Calculated properties

| crystal | case | theory | remark | ⁷¹Ga QCC (C_Q) [MHz] | EFG tensor asymmetry |
|---|---|---|---|---|---|
| amorphous Ga-Zn oxide (Ga:Zn = 1:1) | Ga atom (bonded to 4 O; 3.70 Å from the defect) at interstitial H (charge +1; as a hydroxyl; nearest metals Ga at 2.4 Å, Zn at 2.7 Å, Ga at 2.8 Å, Zn at 2.8 Å and Ga at 3.4 Å) | DFT-r2SCAN | such values missed their lab check; a learned potential made the glass; the sign means little, as η is near 1 | -12.3 | 0.95 |